Calculated properties

We ran HSE06 ΔSCF on r²SCAN geometries on an O atom (of a hydroxyl; neighbours Ga at 1.91 Å (which has 5 O), Zn at 2.02 Å (4 O); H at 0.989 Å; 0.99 Å from the defect) at interstitial H (charge -1; as a hydroxyl; nearest metals Zn at 2.3 Å, Ga at 2.4 Å, Zn at 2.7 Å, In at 2.8 Å and Ga at 2.8 Å) in amorphous multicomponent oxide with In, Ga and Zn cations in a mole ratio of 3:1:2 (remark: a learned potential made the glass; it may ionize in a larger cell; metals trap two of the electrons, and in HSE06 such forms are almost never as stable as charge +1; includes a lasting rearrangement of the glass; without the cell's charged background, about 0.2 eV higher per unit of positive charge) and found that its oxygen 1s core-level binding energy minus its mean value in the film without defects is 1.20 eV.

When a hydroxyl's O at interstitial H (charge -1; with two electrons trapped on metals) in amorphous In2O3 is calculated with HSE06 ΔSCF on r²SCAN geometries (remark: a learned potential made the glass; without the cell's charged background, about 0.2 eV higher per unit of positive charge; most sites may ionize in a larger cell; some sites aren't minima in HSE06; most sites include a lasting rearrangement of the glass; most sites are probably less stable than at charge +1), the mean O 1s binding energy of 16 sites minus that of all O atoms in the defect-free film is 1.28 eV, the O 1s core-level binding energy shift relative to the O average in the defect-free film (minimum over 16 sites) is 0.88 eV and the maximum ΔEB(O 1s) over 16 sites, referenced to the mean for O in the defect-free film is 1.77 eV.

When an O atom (in C6H20GeHfN3O3; bonded to H and Ge; donating an H bond to N; one of 2 alike) of the adsorbed product of the step Ge-O-H* + Hf(NMe2)4 → Ge-O-Hf(NMe2)3* + HNMe2 (earlier: GeCl4 binds at O-H and loses Cl as HCl, then H2O replaces the grafted group's Cl with OH, releasing HCl (three times)) on α-cristobalite SiO2(101) with 4.9 single silanols per nm² (coverage 0.61 per nm²) is calculated with PBEsol ΔSCF on r²SCAN+rVV10 geometries (remark: not checked against measurements; the product may have lower forms), the O 1s CLS relative to O coordinated to 2 H in an isolated H2O molecule is -2.74 eV.

We ran HSE06 ΔSCF on r²SCAN+rVV10 geometries on an O atom (in ClMoO2; bonded to Mo) of reacted MoO2Cl2 (split into ClMoO2 (on F, O and Zn) and Cl (on Zn)) on fluorinated wurtzite ZnO(10-10), with 11.9 F per nm² (adsorbate coverage of 0.75 per nm²) (remark: not checked against measurements; the surface is metastable, as it has a lower form; other products may be lower; less sure, as electrons probably drifted into a level that the hole pulls down) and found that its EB(O 1s) − EB(O 1s, O bonded to Mo in MoO2Cl2 gas) is -0.27 eV.

We ran r²SCAN ΔSCF on an O atom (of a hydroxyl; neighbours Zn at 1.93 Å (which has 4 O), Ga at 1.99 Å (5 O); H at 0.991 Å; 0.99 Å from the defect) at interstitial H (charge -1; as a hydroxyl; nearest metals Zn at 2.3 Å, Zn at 2.3 Å, Ga at 2.5 Å, Ga at 2.8 Å and In at 3.0 Å) in amorphous multicomponent oxide with In, Ga and Zn cations in a mole ratio of 1:1:2 (remark: a learned potential made the glass; metals trap two of the electrons, and in HSE06 such forms are almost never as stable as charge +1; without the cell's charged background, about 0.2 eV higher per unit of positive charge) and found that its oxygen 1s core-level binding energy minus its mean value in the film without defects is 0.44 eV.

When an O atom (bonded to 2 Hf at 1.90 to 1.94 Å with an angle of 159°; 1.0 Å into the amorphous HfO2 from the SiO2/HfO2 interface nearest the channel's lower face) in a stack of HfO2/nitrided SiO2 bilayer on a (001)-oriented silicon substrate is calculated with HSE06 ΔSCF (remark: atoms' shifts narrowly missed their lab check; one small model of the interface; includes this model's interface dipole), the O 1s binding energy shift with respect to the average peak position within the amorphous SiO2 on the upper surface of the channel is -1.62 eV.

We ran PBEsol ΔSCF on r²SCAN geometries on interstitial O next to interstitial O in diamond-cubic Ge [Fd-3m] (at the measured lattice, charge 0, atom: O with 2 Ge at 1.79 to 1.82 Å, part of the defect) (remark: such values missed their lab check; one k-point can split like atoms by about 0.3 eV) and found that its O 1s binding energy minus that of interstitial oxygen in charge state 0 is 0.02 eV.

When an O atom (bonded to 1 Si at 1.65 Å and 2 Hf at 2.11 to 2.44 Å; 1.5 Å from the defect's centre; 0.3 Å into the monoclinic HfO2 from the interface) at an O vacancy (charge +2; 1.8 Å into the monoclinic HfO2 from the interface) in a stack of monoclinic HfO2(001) on amorphous SiO2 is calculated with PBEsol ΔSCF on HSE06 geometries (remark: atoms' shifts narrowly missed their lab check; one small model of the interface; atoms move off their sites), the O 1s core-level shift (CLS) referenced to the same atom in the defect-free cell is 1.63 eV, the initial-state term of ΔEB(O 1s) relative to the same atom in the defect-free model is 1.88 eV and the O 1s ΔBE, final-state part (with defect minus without, same atom) is -0.25 eV.

When an O atom (bonded to 2 Si at 1.62 to 1.64 Å with an angle of 132°; 3.9 Å from the defect's centre; 1.7 Å into the Si from the interface) at a regular Si-Si bond with added H (charge -1; 0.5 Å into the Si from the interface) in a stack of SiO2/Si(001) (model 3) is calculated with HSE06 ΔSCF (remark: atoms' shifts narrowly missed their lab check; one small model of the interface; the passivant doesn't stay bonded at the defect; the named bond stays whole, and another breaks; includes this model's interface dipole), the core-level shift (CLS) of O 1s from its mean binding energy inside the pristine (defect-free) amorphous SiO2 is -1.90 eV.

When an O atom (bonded to 3 Al at 1.76 to 1.95 Å; 5.8 Å into the amorphous Al2O3 from the interface) in a stack of Al2O3 on In0.5Ga0.5As(001) with cation termination is calculated with PBEsol ΔSCF on HSE06 geometries (remark: atoms' shifts narrowly missed their lab check; one small model of the interface; the alloy is an ordered stand-in), the ΔBE(O 1s) vs. the amorphous Al2O3 interior mean is -0.07 eV, the initial-state (IS) term of the O 1s core-level shift (CLS) with the mean line inside the amorphous Al2O3 taken as zero is -0.05 eV and the screening contribution to the O 1s binding energy shift relative to the average in the amorphous Al2O3 interior is -0.02 eV.

We ran HSE06 ΔSCF on r²SCAN geometries on Zn on Sn's site in rutile SnO2 [P42/mnm] (charge -2, atom: O with 2 Sn at 1.99 to 2.01 Å and 1 Zn at 2.11 Å, 2.1 Å from the defect) (remark: such values missed their lab check) and found that its binding-energy shift of the O 1s photoemission peak from its position in the defect-free material is -1.54 eV.

When an O atom (bonded to N, and to W of the surface) of intact adsorbed NO on clean (110) surface of tungsten (adsorbate coverage of 0.88 per nm²) is calculated with RPBE ΔSCF on r²SCAN+rVV10 geometries (remark: not checked against measurements; at best metastable, as a reacted form is lower), the XPS chemical shift of O 1s vs. O bonded to 2 H in H2O(g) (adsorbate-free surface work function added) is -4.39 eV.

When an O atom (of a hydroxyl; neighbours In at 2.20 Å (which has 5 O), In at 2.27 Å (6 O), In at 2.42 Å (6 O); H at 0.970 Å; 0.97 Å from the defect) at interstitial H (charge +1; as a hydroxyl; nearest metals In at 2.6 Å, In at 2.7 Å, In at 2.7 Å, Zn at 2.8 Å and Ga at 3.2 Å) in amorphous multicomponent oxide with In, Ga and Zn cations in a mole ratio of 2:1:1 is calculated with r²SCAN ΔSCF (remark: a learned potential made the glass; without the cell's charged background, about 0.2 eV higher per unit of positive charge), the oxygen 1s core-level binding energy minus its mean value in the film without defects is 2.20 eV.

We ran r²SCAN ΔSCF on an O atom (neighbours Ga at 1.80 Å (which has 4 O), Ga at 1.83 Å (4 O), Ga at 2.01 Å (5 O); 2.87 Å from the defect) at an O vacancy holding two H (charge 0; as two H on metals; the missing O was bonded to 2 Ga and 1 Zn; nearest metals Ga at 1.9 Å, Ga at 2.0 Å, Zn at 2.2 Å, Ga at 3.1 Å and Ga at 3.2 Å) in amorphous multicomponent oxide with In, Ga and Zn cations in a mole ratio of 1:3:2 (remark: not checked against measurements; a learned potential made the glass) and found that its oxygen 1s core-level binding energy minus its mean value in the film without defects is -0.28 eV.

We ran HSE06 ΔSCF on r²SCAN geometries on an O atom (neighbours Zn at 1.92 Å (which has 4 O), Zn at 1.97 Å (4 O), In at 2.09 Å (4 O), In at 2.34 Å (6 O); 2.88 Å from the defect) at an O vacancy holding one H (charge +1; as H on metal; the missing O was bonded to 1 In, 1 Ga and 2 Zn; nearest metals Ga at 1.9 Å, Zn at 2.0 Å, In at 2.5 Å, Zn at 2.6 Å and Zn at 3.3 Å) in amorphous multicomponent oxide with In, Ga and Zn cations in a mole ratio of 1:1:4 (remark: not checked against measurements; a learned potential made the glass; without the cell's charged background, about 0.2 eV higher per unit of positive charge) and found that its oxygen 1s core-level binding energy minus its mean value in the film without defects is 0.22 eV.

When an O atom (of a hydroxyl; neighbours In at 2.17 Å (which has 5 O), In at 2.24 Å (6 O), In at 2.33 Å (6 O); H at 0.977 Å; 0.98 Å from the defect) at interstitial H (charge +1; as a hydroxyl; nearest metals In at 2.5 Å, In at 2.6 Å, In at 2.8 Å, Ga at 3.1 Å and In at 3.1 Å) in amorphous multicomponent oxide with In, Ga and Zn cations in a mole ratio of 4:1:1 is calculated with HSE06 ΔSCF on r²SCAN geometries (remark: a learned potential made the glass; without the cell's charged background, about 0.2 eV higher per unit of positive charge), the oxygen 1s core-level binding energy minus its mean value in the film without defects is 2.01 eV.